Simulation summary

Calculations on the reaction [C8H11O2Si]* + Mo(CO)6 → [C8H11O2Si]Mo(CO)5* + CO at a full inhibitor layer of trimethoxy(phenyl)silane (bound by SiPh(OMe)3 + H* → SiC8H11O2* + CH4O; 2.1 per nm²), less one molecule per cell, on OH-terminated amorphous SiO2 (4.1 OH nm⁻²) (A = 1.45 nm² per cell) with r²SCAN+rVV10 (remark: one patch of a glass that a learned potential made; the reference layer relaxed to a lower form; the slab has a lower form) yield a Bader net atomic charge of the reacting O at the saddle point of -1.41 e, a Bader net atomic charge of the reacting Mo at the saddle point of 1.45 e and a Bader net atomic charge of the reacting C at the saddle point of 1.16 e.
With r²SCAN+rVV10, we obtain for the reaction O-H* + HfI4 → O-HfI3* + HI at a full inhibitor layer of (dimethylamino)trimethylsilane (bound by SiMe3(NMe2) + H* → SiC3H9* + C2H7N; 2.5 per nm²) on amorphous HfO2 with 6.7 OH per nm² (1.19 nm² cell) (remark: one patch of a glass that a learned potential made) a Bader net atomic charge of the reacting O at the saddle point of -1.22 e, a Bader net atomic charge of the reacting H at the saddle point of 0.33 e, a Bader net atomic charge of the reacting Hf at the saddle point of 2.32 e and a Bader net atomic charge of the reacting I at the saddle point of -0.38 e.
Calculations on the reaction O-H* + Ru(EtCp)(NC4H4) → O-Ru(NC4H4)* + EtCpH (Ru(EtCp)(NC4H4) = (ethylcyclopentadienyl)(pyrrolyl)ruthenium) on OH-terminated amorphous Al2O3 (7.2 OH nm⁻²) (A = 1.11 nm² per cell) with r²SCAN+rVV10 (remark: one patch of a glass that a learned potential made; the slab has a lower form) yield a Bader net atomic charge of the reacting O at the saddle point of -1.66 e, a Bader net atomic charge of the reacting H at the saddle point of 0.17 e and a Bader net atomic charge of the reacting Ru at the saddle point of 0.84 e.